DFT results

Compound & Symmetry & System & Method & Remark & Result \\
\hline
SrZnO$_2$ & R$\bar{3}$m & +2% biaxial strain parallel to (10$\bar{1}$0), zero out-of-plane strain & vdW-DF & - & energy relative to the unstrained cell 8.369 meV/atom; mean in-plane stress, positive in tension 3.203 GPa \\
AgSc$_2$AsSe$_2$ & I$\bar{4}$m2 & +1% uniaxial deformation along [100] & MACE-MPA-0 (machine-learned potential) & - & energy relative to the unstrained cell 0.265 meV/atom; uniaxial stress, positive in tension 0.294 GPa \\
Ti2W & I4/mmm & +3% biaxial strain in the (001) plane & SevenNet-0 (machine-learned potential) & - & energy relative to the unstrained cell 14.84 meV/atom; mean in-plane stress, positive in tension 4.719 GPa \\
CsRbLi$_2$Zn$_2$O$_4$ & C222 & -2% uniaxial deformation along [001] & MACE-MPA-0 (machine-learned potential) & - & energy relative to the unstrained cell 1.822 meV/atom; uniaxial stress, positive in tension -1.907 GPa \\
rock-salt GaTe & Fm-3m & -3% uniaxial strain along [111], other dimensions held & PET-OMat-S (machine-learned potential) & - & energy relative to the unstrained cell 4.969 meV/atom; uniaxial stress, positive in tension -2.104 GPa \\
LiAg$_2$SbS$_4$ & I$\bar{4}$ & +1% strain along [110], no Poisson relaxation & PBEsol & - & energy relative to the unstrained cell 0.524 meV/atom; uniaxial stress, positive in tension 0.740 GPa \\
WMo2Se2Te4 & P3m1 & +2% biaxial strain in the (0001) plane & optB88-vdW & - & energy relative to the unstrained cell 9.886 meV/atom; mean in-plane stress, positive in tension 2.978 GPa \\
Rb$_2$LiBi & Cmcm & +2% biaxial strain parallel to (001), zero out-of-plane strain & r2SCAN+SOC & - & energy relative to the unstrained cell 2.861 meV/atom; mean in-plane stress, positive in tension 0.523 GPa \\
Li2TlAsI6 & R-3 & -1% uniaxial strain along [0001] & WC & - & energy relative to the unstrained cell 0.164 meV/atom; uniaxial stress, positive in tension -0.130 GPa \\
Sc$_6$Al$_2$CN & Fm$\bar{3}$m & +1.2% uniaxial deformation along [111] & PET-OMAD-S (machine-learned potential) & - & energy relative to the unstrained cell 1.493 meV/atom; uniaxial stress, positive in tension 2.304 GPa \\
CdCN$_2$ & R$\bar{3}$m & +4.5% shear, axes [0001] and [11$\bar{2}$0] & r²SCAN & - & energy relative to the unstrained cell 0.936 meV/atom; shear stress 0.485 GPa \\
Ti$_4$N$_3$ & Cmmm & -2.25% strain along [010], no Poisson relaxation & MACE-MPA-0 (machine-learned potential) & - & energy relative to the unstrained cell 6.732 meV/atom; uniaxial stress, positive in tension -9.081 GPa \\
CaPtAs$_2$O$_8$ & C2/m & (001) in-plane biaxial strain of +1% & PET-MAD-S 1.6 (machine-learned potential) & - & energy relative to the unstrained cell 0.999 meV/atom; mean in-plane stress, positive in tension 1.253 GPa \\
Mg$_3$Cu$_2$In & P4/mmm & (001) in-plane biaxial strain of +1.5% & r²SCAN & doubtful: the k-mesh, or the interpolation on it, may be too coarse & energy relative to the unstrained cell 2.020 meV/atom; mean in-plane stress, positive in tension 0.086 GPa \\
hexagonal-diamond Ge & P6$_3$/mmc & (0001) in-plane biaxial strain of +1.6% & PBEsol & - & energy relative to the unstrained cell 5.619 meV/atom; mean in-plane stress, positive in tension 2.345 GPa \\
Sr$_2$AsCl & R$\bar{3}$m & (0001) in-plane biaxial strain of +1% & vdW-DF2 & - & energy relative to the unstrained cell 1.061 meV/atom; mean in-plane stress, positive in tension 0.602 GPa \\
NH4At & Imm2 & +2% biaxial strain in the (001) plane, other dimensions held & PBEsol & - & energy relative to the unstrained cell 0.978 meV/atom; mean in-plane stress, positive in tension 0.439 GPa \\
WNi$_6$Zn & P4/mmm & (001) in-plane biaxial strain of +2% & PET-OMat-S (machine-learned potential) & - & energy relative to the unstrained cell 6.764 meV/atom; mean in-plane stress, positive in tension 4.416 GPa \\
chalcopyrite CdSiP$_2$ & - & +1.2% uniaxial deformation along [110] & PBEsol & - & energy relative to the unstrained cell 0.953 meV/atom; uniaxial stress, positive in tension 1.210 GPa \\
stannite-type Ag$_2$ZnSnS$_4$ & - & (110) in-plane biaxial strain of +0.5% & vdW-DF3-opt1 & - & energy relative to the unstrained cell 0.148 meV/atom; mean in-plane stress, positive in tension 0.502 GPa \\
rock-salt CaO & Fm$\bar{3}$m & +3.6% shear, axes [110] and [001] & rigid-ion Morse (force field) & - & energy relative to the unstrained cell 2.509 meV/atom; shear stress 1.643 GPa \\
PbSnSe$_2$ & P4/mmm & (001) in-plane biaxial strain of +0.8% & PET-OMAD-S (machine-learned potential) & - & energy relative to the unstrained cell 1.400 meV/atom; mean in-plane stress, positive in tension 1.002 GPa \\
Ba$_5$SSe$_4$ & Immm & +0.8% uniaxial deformation along [010] & r²SCAN & - & energy relative to the unstrained cell 0.593 meV/atom; uniaxial stress, positive in tension 0.649 GPa \\
tetragonal BaPbO3 & I4/mcm & +2% biaxial strain in the (100) plane, other dimensions held & MACE-MPA-0 (machine-learned potential) & - & energy relative to the unstrained cell 8.970 meV/atom; mean in-plane stress, positive in tension 4.144 GPa \\
hexagonal ZnSe & - & +2% biaxial strain parallel to (11$\bar{2}$0), zero out-of-plane strain & PBEsol & - & energy relative to the unstrained cell 7.621 meV/atom; mean in-plane stress, positive in tension 2.797 GPa \\
stannite-type Cu$_2$ZnSnSe$_4$ & - & -2.4% strain along [110], no Poisson relaxation & PBEsol & - & energy relative to the unstrained cell 4.380 meV/atom; uniaxial stress, positive in tension -2.629 GPa \\
Ga2AlP3 & P3m1 & +2% biaxial strain in the (0001) plane & PBEsol+D3(BJ) & - & energy relative to the unstrained cell 9.504 meV/atom; mean in-plane stress, positive in tension 3.746 GPa \\
Zn2PN3 & Cmc21 & +2% uniaxial strain along [100], other dimensions held & PBEsol & - & energy relative to the unstrained cell 4.220 meV/atom; uniaxial stress, positive in tension 6.422 GPa \\
Ta$_2$WO$_8$ & Cm & (001) in-plane biaxial strain of +0.75% & SevenNet-0 (machine-learned potential) & doubtful & energy relative to the unstrained cell 2.691 meV/atom; mean in-plane stress, positive in tension 3.972 GPa \\
AgCuZnSiSe$_4$ & I$\bar{4}$ & (100) in-plane biaxial strain of -0.5% & r²SCAN & - & energy relative to the unstrained cell 0.244 meV/atom; mean in-plane stress, positive in tension -0.353 GPa \\
wurtzite GaP & P63mc & +1.5% biaxial strain in the (11-20) plane & MS-B86bl & - & energy relative to the unstrained cell 6.370 meV/atom; mean in-plane stress, positive in tension 3.071 GPa \\
HgZnSSe & R3m & -1.5% biaxial strain in the (0001) plane, other dimensions held & LDA & - & energy relative to the unstrained cell 4.856 meV/atom; mean in-plane stress, positive in tension -2.296 GPa \\